Simulation summary

compound; case; functional; remark; ΔBE (O 1s, same atom, with defect minus without) [eV]
bilayer of a-Al2O3 on top of a-SiO2; "O atom (bonded to 2 Si at 1.57 to 1.78 Å with an angle of 152°; 2.3 Å from the defect's centre; 5.6 Å into the amorphous SiO2 from the interface) at interstitial H (charge -1; 4.5 Å into the amorphous SiO2 from the interface) in a stack"; HSE06 ΔSCF; "atoms' shifts narrowly missed their lab check; one small model of the interface"; -2.70